DFT results

- bare W(110), reaction [CH3S]* + HfCp(NMe2)3 → NMe2* + [CH3S]Hf(C5H5)(NMe2)2 (HfCp(NMe2)3 = (cyclopentadienyl)tris(dimethylamido)hafnium) at a full inhibitor layer of methanethiol (bound by MeSH → CH3S* + ½ H2; 8.1 per nm²), 1.48 nm² cell, gas at 10 Pa: transition-state theory on optB88-vdW//r2SCAN+rVV10 (remark: not checked against measurements; from a constrained structure, not a true saddle; the final products' energy is unknown; with estimated vibrations) log10 of the net rate per site in s⁻¹ at 150 °C, for this reaction in the absence of competing ones -62.3, log10 of the net rate per site in s⁻¹ at 250 °C, for this reaction in the absence of competing ones -51.7, log10 of the net rate per site in s⁻¹ at 350 °C, for this reaction in the absence of competing ones -44.5
- amorphous Si3N4 with 4.3 NH2 and 4.3 NH per nm², reaction Mo(CO)6 → Mo(CO)5* + CO at a full inhibitor layer of butylamine (bound by BuNH2 → C4H11N*; 1.7 per nm²), 1.16 nm² cell, gas at 10 Pa: transition-state theory on HSE06-D3(BJ)//r2SCAN+rVV10 (remark: not checked against measurements; its edge-sharing tetrahedra may be unusually reactive; one patch of a glass that a learned potential made; the reference layer relaxed to a lower form; the slab has a lower form; with estimated vibrations) log10 of the net rate per site in s⁻¹ at 150 °C, for this reaction in the absence of competing ones -6.2, log10 of the net rate per site in s⁻¹ at 250 °C, for this reaction in the absence of competing ones -5.0, log10 of the net rate per site in s⁻¹ at 350 °C, for this reaction in the absence of competing ones -4.2
- bare Ru(0001), reaction AlMe2(OiPr) → AlMe(OiPr)* + Me* (AlMe2(OiPr) = isopropoxodimethylaluminium), 1.01 nm² cell, gas at 10 Pa: transition-state theory on optB88-vdW//r2SCAN+rVV10 (remark: r2SCAN+rVV10 missed its lab check on sticking probabilities; an upper limit; no saddle was found) log10 of the net rate per site in s⁻¹ at 150 °C, for this reaction in the absence of competing ones 4.4, log10 of the net rate per site in s⁻¹ at 250 °C, for this reaction in the absence of competing ones 4.3, log10 of the net rate per site in s⁻¹ at 350 °C, for this reaction in the absence of competing ones 4.3, log10 of the net rate per site in s⁻¹ at 450 °C, for this reaction in the absence of competing ones 2.8
- amorphous SiO₂ with 4.1×10¹⁴ OH/cm², reaction O-[C6H15Si]* + Ru(EtCp)2 → O-Ru(EtCp)* + [C6H15Si]EtCp (Ru(EtCp)2 = bis(ethylcyclopentadienyl)ruthenium) at a full inhibitor layer of butyl(dimethylamino)dimethylsilane (bound by SiMe2(nBu)(NMe2) + H* → SiC6H15* + C2H7N; 2.1 per nm²), lateral cell area 1.45 nm², under 10 Pa of gas: transition-state theory on r2SCAN+rVV10 (remark: not checked against measurements; from a constrained structure, not a true saddle; one patch of a glass that a learned potential made; the final products' energy is unknown; the slab has a lower form; with estimated vibrations) log10 of the net rate per site in s⁻¹ at 150 °C, for this reaction in the absence of competing ones -47.5, log10 of the net rate per site in s⁻¹ at 250 °C, for this reaction in the absence of competing ones -39.1, log10 of the net rate per site in s⁻¹ at 350 °C, for this reaction in the absence of competing ones -33.3
- amorphous Al2O3 with 7.2 OH per nm², reaction O-H* + SiH3Me → O-SiH2Me* + H2 (SiH3Me = methylsilane), 1.11 nm² cell, gas at 10 Pa: transition-state theory on r2SCAN+rVV10 (remark: this method missed its lab check on sticking probabilities; a higher saddle may lie on the way; includes a surface proton's move; one patch of a glass that a learned potential made; other bonds change too; the slab has a lower form) log10 of the net rate per site in s⁻¹ at 150 °C, for this reaction in the absence of competing ones -2.6, log10 of the net rate per site in s⁻¹ at 250 °C, for this reaction in the absence of competing ones -2.3, log10 of the net rate per site in s⁻¹ at 350 °C, for this reaction in the absence of competing ones -2.1, log10 of the net rate per site in s⁻¹ at 450 °C, for this reaction in the absence of competing ones -1.9
- amorphous HfO₂ with 6.7×10¹⁴ OH/cm², reaction O-H* + Hf(NEtMe)4 → O-Hf(NEtMe)3* + HNEtMe (Hf(NEtMe)4 = tetrakis(ethylmethylamido)hafnium) at a full inhibitor layer of acetylacetone (enol) (bound by Hacac + OH* → C5H7O2* + H2O; 3.3 per nm²), less one molecule per cell,, lateral cell area 1.19 nm², under 10 Pa of gas: transition-state theory on optB88-vdW//r2SCAN+rVV10 (remark: not checked against measurements; crowded by its periodic images; one patch of a glass that a learned potential made; with estimated vibrations) log10 of the net rate per site in s⁻¹ at 150 °C, for this reaction in the absence of competing ones -15.2, log10 of the net rate per site in s⁻¹ at 250 °C, for this reaction in the absence of competing ones -13.9, log10 of the net rate per site in s⁻¹ at 350 °C, for this reaction in the absence of competing ones -13.1